First-principles data

| crystal | space group | case | method | lowest optical phonon at the zone centre (negative if imaginary) [cm⁻¹] |
|---|---|---|---|---|
| NaAgGa2S2Te2 | C2 | on the lattice of NaAgAl2S2Te2 | DFT-PBEsol | 39.07 |